First-principles data

Calculations on CdSe (space group P63mc) (wurtzite structure, in tension along [10-10], other stresses relaxed) with DFT (r2SCAN) yield an interatomic distance of the most elongated Cd-Se neighbor pair at 21.2% strain in tension of 3.062 Å and an interatomic distance of the most elongated Cd-Se neighbor pair at 22.5% strain in tension of 3.587 Å.